Calculations on the reaction HfCp2Me2 → Hf(C5H5)2Me* + Me* (HfCp2Me2 = bis(cyclopentadienyl)dimethylhafnium) on amorphous Ta2O5 surface with an OH density of 4.7 nm⁻² (1.27 nm² cell) with r2SCAN+rVV10 (remark: this method missed its lab check on barriers; one patch of a glass that a learned potential made; the slab has a lower form) yield an activation barrier from the adsorbed state of 0.79 eV and a saddle-point energy relative to the isolated reactants of -0.60 eV.

With r2SCAN on r2SCAN+rVV10 geometries, we obtain for the reaction Si-O + H2 → Si-H + H-O of one molecule with one Si-O bond in FSG (SiOF) with 7 at.% F (modeled as Si36F8O68) (at the bond with the lowest transition state found) (remark: barely checked against measurements; the glass is a bond-switching model; probably about 0.2 eV too low, to judge by coupled cluster on molecules) an energy barrier relative to the most stable pre-reaction complex at the bond of 2.25 eV.

With RPBE//r2SCAN+rVV10, we obtain for the reaction BH3(g) → BH2* + H* (dissociative adsorption; BH2 goes to the Si rest atom and H to the Si adatom) at an adatom and the nearest rest atom (bare Si and bare Si) on clean Si(111)-(2×2) with adatoms (1.54 nm² cell) (remark: r2SCAN+rVV10 missed its lab check on barriers) an activation energy from the adsorbed state of 0.71 eV, an energy of the transition state above the separated reactants of -0.50 eV and an activation energy for the back reaction of 0.72 eV.

With HSE06-D3(BJ)//r2SCAN+rVV10, we obtain for the reaction Si2H6(g) → Si2H5* + H* (dissociative adsorption; Si2H5 goes to the Ge atom and H to the Si atom) at neighbouring atoms of two dimers in one row (bare Si and bare Ge) on bare Si(001)-2×1 surface (2.36 nm² cell) (remark: r2SCAN+rVV10 missed its lab check on barriers; a state with two lone dangling bonds may have a lower, spin-polarized form) an activation energy from the adsorbed state of 0.56 eV, an energy of the transition state above the separated reactants of -0.25 eV, an activation energy for the back reaction of 1.93 eV and an energetic span δE, max(Ej − Ei) with state j after state i of 0.56 eV.

With HSE06-D3(BJ)//r2SCAN+rVV10, we obtain for the reaction MeSH → SMe* + H* (by S-H scission, opening one of the surface's Si-O bonds; MeSH = methanethiol) on methylated amorphous SiO2 with 2.8 Si-CH3/nm² and 1.4 OH/nm² (model of SiOCH) (1.45 nm² cell) (remark: r2SCAN+rVV10 missed its lab check on barriers; one patch of a glass that a learned potential made; the slab may have a lower form) an activation barrier from the adsorbed state of 1.45 eV and a saddle-point energy relative to the isolated reactants of 0.82 eV.

Calculations on the reaction O-H* + Mo(C6H6)2 → O-Mo(C6H6)(C6H6·H)* on β-Si3N4(0001) with 6.0 OH and 6.0 NH per nm² (1.50 nm² cell) with optB88-vdW//r2SCAN+rVV10 (remark: r2SCAN+rVV10 missed its lab check on barriers; a lower path may exist; the slab has a lower form) yield an activation barrier from the adsorbed state of 1.41 eV.

With RPBE//r2SCAN+rVV10, we obtain for the reaction Br* + H* → HBr(g) (recombinative desorption) at two bonded surface atoms (Ge-Br and Ge-H) on hydrogen-passivated germanium (110) surface outside the reaction site (1.36 nm² cell) (remark: r2SCAN+rVV10 missed its lab check on barriers) a forward reaction barrier, Ea,fwd of 1.65 eV, a reverse barrier from the adsorbed products of 0.06 eV and a maximum uphill energy along the full pathway through desorption, from any state to any later one of 1.65 eV.

With rev-vdW-DF2 on r2SCAN+rVV10 geometries, we obtain for the reaction Si-O + HF → Si-F + H-O of one molecule with one Si-O bond in a-Zn2SiO4 (at one 1.6 Å bond picked for a low transition state, with the attacked Si bonded to 4 O, and the leaving O to 1 Si and 1 Zn at an angle of 109° to the bond) (remark: barely checked against measurements; a learned potential made the glass; other bonds change too; probably about 0.2 eV too low, to judge by coupled cluster on molecules; the search is unsure in glasses with a metal; the molecule is no longer intact at the start; a higher saddle may lie on the way) an energy barrier relative to the most stable pre-reaction complex at the bond of 0.44 eV.